{"compound": "Zr3CoSi3", "space_group": "C2/m", "method": "r2SCAN meta-GGA", "ΔHf [eV atom⁻¹]": -0.92}